Simulation summary

[DD-r2SCAN + one-dimensional multiphonon theory with HSE06 coupling] 4H-SiC, interstitial Ir atom, N↑ − N↓ equivalent to 1 μB at q = 0 and 0 μB at q = -1 (remark: such values missed their lab check badly, and real capture can be far faster): direct multiphonon capture cross-section at 300 K (electron capture at charge 0) = 2.4e-18 cm²
[r2SCAN meta-GGA] amorphous Ga-Zn oxide (Ga:Zn = 2:1), Ga atom (neighbours O at 1.81, 1.84, 1.86 and 1.87 Å; nearest metal Zn at 2.78 Å; 5.83 Å from the defect) at an O vacancy holding one H (charge 0; as H on metal; the missing O was bonded to 2 Ga and 1 Zn; nearest metals Zn at 1.9 Å, Ga at 2.0 Å, Ga at 2.5 Å, Ga at 2.7 Å and Ga at 3.2 Å) (remark: not checked against measurements; a learned potential made the glass; this method's Ga and In couplings were 30 to 70% too small in two measured radicals; the isotropic part lacks core polarization; this form is never the stable one in HSE06): isotropic ⁶⁹Ga hyperfine coupling = 61.8 MHz, principal ⁶⁹Ga hyperfine value (smallest in size) = 58.9 MHz, principal ⁶⁹Ga hyperfine value (middle in size) = 59.1 MHz, principal ⁶⁹Ga hyperfine value (largest in size) = 67.3 MHz
[LAK on r2SCAN geometries] non-crystalline In–Ga–Zn oxide with [In]:[Ga]:[Zn] = 1:1:4, O atom (bonded to 1 In, 1 Ga and 1 Zn; 2.80 Å from the defect) at an O vacancy holding one H (charge -1; as H on metal; the missing O was bonded to 2 Ga and 1 Zn; nearest metals Ga at 1.8 Å, Zn at 1.9 Å, Ga at 2.7 Å, Ga at 3.1 Å and Ga at 3.4 Å) (remark: such values missed their lab check; a learned potential made the glass; it may ionize in a larger cell; metals trap two of the electrons, and in HSE06 such forms are almost never as stable as charge +1): quadrupole coupling C_Q of ¹⁷O = 4.99 MHz
[LC-ωPBE-D3(BJ)/SMD//B3LYP-D4] F⁻-promoted aqueous Si-Si hydrolysis in Si(SiH3)F2-SiH3 (Si cluster model), microsolvated by 3 extra waters, 1 mol/L etchant, associative route (remark: this method missed its lab check): Gibbs energy of the reactant complex relative to the separated reactants (25 °C) = 24.0 kJ/mol, Gibbs energy of the first transition state relative to the separated reactants (Si-O forms and 2 H transfers, 25 °C) = 36.2 kJ/mol, Gibbs energy of the first intermediate relative to the separated reactants (adduct, 25 °C) = 8.6 kJ/mol, Gibbs energy of the second transition state relative to the separated reactants (Si-Si breaks, 25 °C) = 73.1 kJ/mol, Gibbs energy of the second intermediate relative to the separated reactants (with the bond broken and a new group on the center, 25 °C) = 58.2 kJ/mol, Gibbs energy of the product complex relative to the separated reactants (25 °C) = -92.4 kJ/mol
[r2SCAN meta-GGA] B1 MgO, Hg dopant on a Mg site, ground-state configuration in each charge state (remark: the supercell may bias an open shell's anisotropy; not checked against measurements): slope of the formation energy with tensile biaxial strain in the (001) plane (charge +2, Fermi level at the valence band top) = -173 meV/%, slope of the formation energy with tensile strain under uniaxial stress along [110] (charge +2, Fermi level at the valence band top) = -82 meV/%
[r2SCAN+rVV10//rev-vdW-DF2] the reaction Mo(CH3C(O)CC(CH3)O)(acac)* → Mo(acac)* + CH3C(O)CC(CH3)O* on Mo(110), acac: acetylacetonate (remark: the same calculation in rev-vdW-DF2 missed its lab check; the barrier may be too low, as DFT didn't follow the whole path; the barrier may be far too high, as the path may not begin at the reactant's lowest pose; DFT didn't follow the whole path): activation barrier from the adsorbed reactant = 1.79 eV
[HSE06 on r2SCAN+rVV10 geometries] polar orthorhombic (Pca21) Hf0.5Zr0.5O2 with Ge on 18.8% of the cation sites, stress-free, one quasi-random Hf13Zr13Ge6O64 cell (remark: not checked against measurements; the polar phase is strongly distorted): computed band gap (counting any defect levels) = 5.2 eV
[harmonic transition-state theory on rev-vdW-DF2] AlH2(CH2CHCH2)(ads) → AlH(CH2CHCH2)(ads) + H(ads) on NiAl(110) with mixed Al/Ni termination (remark: this method missed its lab check on barriers): log10 of the forward rate constant in s⁻¹ (200 °C) = 13.0, log10 of the forward rate constant in s⁻¹ (300 °C) = 13.1, log10 of the forward rate constant in s⁻¹ (400 °C) = 13.1, log10 of the backward rate constant in s⁻¹ (300 °C, per site at unit coverages) = 11.0, log10 of the reaction probability per collision from the gas (300 °C) = 0.0
[ωB97X-D3(BJ)] gas-phase reaction Ru(C2H5)Cp(CO)2 + cyclo[NHSiH2NHSiH2] → Ru(cyclo[NSiH2NHSiH2])Cp(CO)2 + C2H6, second reactant: a molecular model of a silazane ring of two Si; surface modeled: silicon nitride (remark: a structure keeps a stray imaginary mode): reaction entropy at 298 K and 1 bar = -21.9 J/(mol K), zero-point contribution to the reaction enthalpy = -2.0 kJ/mol
[RPBE] P-doped Σ5 (001) twist grain boundary in fcc Rh, one segregated atom for every 0.72 nm² of boundary (remark: only its sign in r2SCAN was checked against measurements): Rice-Wang change in the work of separation per solute atom (negative if embrittling) (solute at its most stable site on either fracture surface) = -1.20 eV
[rev-vdW-DF2] (CH3)2NNH2 adsorbed on Ru(0001) precovered with 1.3 dmbd per nm², 1.59 nm² cell, dmbd: 2,3-dimethylbutadiene (remark: this method missed its lab check on clean surfaces): adsorption energy (negative if bound) = -1.47 eV
[optB88-vdW//rev-vdW-DF2] reaction HI* + O* → OH* + I* on Ru/Si-terminated CsCl-type RuSi(110) (remark: not checked against measurements): reaction energy (each species adsorbed separately) = -1.31 eV